Simulation summary

DFT-r2SCAN gives La2Nb6W3Te3O36 (P-3m1) a bulk modulus B<sub>0</sub> of 95 GPa.
r²SCAN+rVV10 predicts that LiMoAsS (R3m) has a total magnetic moment per atom of 0.00 μB/atom.
DFT-r2SCAN gives the manganese rhodium silicide Mn<sub>2</sub>RhSi (I-4m2) a total magnetic moment per atom of 0.00 μB/atom.
DD-r²SCANH with spin-orbit coupling predicts that K3SnTe3 (C2/m) has a calculated VBM–CBM gap of 2.42 eV.